Calculated properties

Calculations on a surface Hf atom (bonded to 3 O and 4 F, and to As of the adsorbate; 2.1 Å below the adsorbate-free surface's top heavy atom) beside intact adsorbed AsH3 on fluorinated (-111) face of monoclinic-phase HfO2 carrying 18.3 fluorine atoms per square nanometer (coverage 0.76 per nm²) with r2SCAN ΔSCF on r2SCAN+rVV10 geometries (remark: its lab check passed, but had no case like this; the surface is metastable, as it has a lower form; a bond of the surface opens; less sure for a transition metal in a compound) yield a Hf 4f7/2 BE shift from the substrate signal of 0.89 eV, a Hf 4f7/2 initial-state shift vs. the substrate line of 0.77 eV and a final-state contribution to the Hf 4f7/2 core-level shift relative to the substrate peak of 0.12 eV.

Calculations on the reaction SiHCl3* → SiCl3* + H* on Si-terminated CoSi2(111) precovered with 3.6 CO per nm² (1.12 nm² cell) with optB88-vdW//rev-vdW-DF2 (remark: the same calculation in rev-vdW-DF2 missed its lab check on clean surfaces' barriers) yield a forward barrier Ea,fwd, referenced to the adsorbed reactant of 0.97 eV, a transition-state energy referenced to the vapor-phase reactant of 0.35 eV and a ΔΔE_TS (covered − clean, each vs. gas phase) of 0.15 eV.

Calculations on amorphous indium aluminum zinc oxide (In:Al:Zn = 3:1:2 in atomic ratio) with interstitial hydrogen (charge +1, as a hydroxyl whose O is bonded to In at 2.14 Å, In at 2.22 Å, In at 2.56 Å, with the next O 1.47 Å from H) with r2SCAN (remark: a learned potential made the glass; this method's wavenumbers just missed their lab check) yield a harmonic O–H stretch wavenumber of 2314 cm-1, a R_O-H of 1.041 Å and a Bader atomic charge of H of 0.63 e.

With HSE06-D3(BJ)//r2SCAN+rVV10, we obtain for the reaction Al-O-H* + InMe3 → Al-O-InMe2* + CH4 (next cycle's ligand exchange; following O-H* + AlMe3 → O-AlMe2* + CH4 and then O-AlMe2* + H2O → O-AlMe(OH)* + CH4 and then O-AlMe(OH)* + H2O → O-Al(OH)2* + CH4; the grafted Al is bonded to one O and one OH of the surface) on α-cristobalite SiO2(101) slab with 4.9 single Si–OH groups per square nanometer of surface (1.63 nm² cell) (remark: the reference surface relaxed to a lower form; the starting fragment isn't quite the equation's) a theoretical E_LUMO − E_HOMO of the thin slab before the step (surface states counted) of 7.18 eV, an ε_HOMO of the starting slab relative to the vacuum level of -8.49 eV, a slab LUMO energy relative to vacuum before the reaction step of -1.32 eV, a theoretical band gap of the thin slab at the transition state (surface states included) of 5.84 eV, a theoretical thin-slab band gap with surface states for the product surface after any gaseous product has desorbed of 6.28 eV and a highest occupied level of the slab relative to the vacuum level after the reaction and removal of any gaseous product of -7.37 eV.

Calculations on an In atom (neighbours O at 2.12, 2.13, 2.15, 2.19, 2.36 and 2.53 Å; nearest metal In at 3.02 Å; 4.49 Å from the defect) at an O vacancy with one H 3.1 Å away (charge 0; as H on metal; the missing O was bonded to 2 In and 2 Ga; the metals nearest to the vacant site are Zn at 2.2 Å, In at 2.2 Å, In at 2.3 Å, In at 2.5 Å and Ga at 3.6 Å) in amorphous phase of In-Ga-Zn-O with 3:2:1 cation stoichiometry with LAK on r2SCAN geometries (remark: not checked against measurements; a learned potential made the glass; it may ionize in a larger cell; the isotropic part lacks core polarization; this form is never the stable one in HSE06) yield an isotropic part of the ¹¹⁵In hyperfine tensor of 146 MHz, a principal value of A(¹¹⁵In) with the smallest magnitude of 145 MHz, a principal ¹¹⁵In hyperfine coupling constant of intermediate magnitude of 145 MHz and a largest-magnitude principal value of the ¹¹⁵In hyperfine tensor of 149 MHz.

With RPBE on r2SCAN geometries, we obtain for Bi on Ta's site in Ta4N5 (I4/m) (remark: not checked against measurements) a solution energy of Bi relative to bulk Bi and bulk Ta of 7.28 eV.

Calculations on a Pd interstitial defect in luzonite AlGa3As4 (P-43m) (an ordered alloy) with G₀W₀@r2SCAN + r2SCAN relaxation energies (remark: a lower state may be missing; less sure for a partly filled d or f shell; a charge may not be stable; not converged with the cell's size; not checked against measurements) yield a (0/+1) defect level above the top of the valence band of 0.10 eV.

With HSE06, we obtain for an O vacancy holding one H (charge 0; as H on metal; the missing O was bonded to 2 In, 1 Ga and 1 Zn; nearest metals Zn at 1.7 Å, Ga at 1.9 Å, In at 2.3 Å, In at 2.6 Å and In at 3.9 Å) in low-density a-InGaZnO4 (ρ = 5.24 g/cm³) (remark: not checked against measurements; a learned potential made the glass) an energy above the average of the two neighbouring charge states (positive values indicate a form that is never stable) of 1.09 eV.

With PBEsol, we obtain for Sn migration by the interstitial mechanism in cubic BAs (F-43m) (path: the lowest for long-range travel, charge 0) (remark: not checked against measurements) a migration energy ΔEm of 2.17 eV, a migration volume ΔVm = ∂Em/∂P of -6.9 Å3, a biaxial strain sensitivity of the activation energy for migration, (001) plane, tension positive, signed minimum over orientations of 60 meV/%, a biaxial strain sensitivity of the activation energy for migration, (001) plane, tension positive, signed maximum over orientations of 149 meV/%, a min. dE_m/dε over orientations (uniaxial stress ∥ [110], tensile ε > 0) of 22 meV/% and a maximum strain derivative of the migration barrier over orientations, uniaxial stress along [110] (tensile strain positive) of 101 meV/%.

With r2SCAN+rVV10//rev-vdW-DF2, we obtain for the elementary step HI* → H* + I* on F/Ru(0001) (F precoverage 11.8 nm⁻²) (1.02 nm² cell) (remark: not checked against measurements) a ΔrE for separately adsorbed species of -0.66 eV.

With RPBE//r2SCAN+rVV10, we obtain for the reaction Ge-H* + Ti(OiPr)4 → Ge-OiPr* + TiH(OiPr)3 (ligand's swap with surface hydrogen) on H-terminated Ge(100)-(2×1) with one H per dimer atom (1.28 nm² cell) (remark: not checked against measurements; crowded by its periodic images) a ΔE‡ (from the adsorbed state) of 1.88 eV, an ETS relative to separated reactants of 2.39 eV and a ΔE‡_rev (adsorbed products) of -0.01 eV.

With detailed balance with unit sticking on r2SCAN+rVV10//rev-vdW-DF2, we obtain for Al(iPr-amd)(C2H5)2 adsorbed on Al/Cu-terminated θ-CuAl2(101) (iPr-amd: N,N'-diisopropylacetamidinate) (remark: the same calculation in rev-vdW-DF2 missed its lab check on binding energies) a log10 of the rate constant for desorption in s⁻¹ at 200 °C of 8.7, a log10 of the rate constant for desorption in s⁻¹ at 300 °C of 10.8 and a log10 of the rate constant for desorption in s⁻¹ at 400 °C of 12.2.